1. C$_{18}$H$_{10}$Cl$_{2}$N$_{2}$O$_{4}$ (space group P2$_{1}$/c, #14), 4 GPa: rVV10 (remark: without LO-TO splitting) highest phonon wavenumber at q = 0 (without LO–TO splitting) 3209 cm^-1
2. CaTiH$_{4}$ (space group R$\bar{3}$m, #166): r²SCAN (remark: without LO-TO splitting) highest phonon wavenumber at q = 0 (without LO–TO splitting) 1478 cm^-1
3. MgIn2 (space group I4/mmm): vdW-DF-cx (remark: doubtful: the differences between the cells may be largely numerical noise or rounding; without LO-TO splitting) highest phonon wavenumber at q = 0 (without LO–TO splitting) 203 cm^-1
4. KCuC2N2 (space group R-3m): PBEsol (remark: without LO-TO splitting) highest phonon wavenumber at q = 0 (without LO–TO splitting) 2186 cm^-1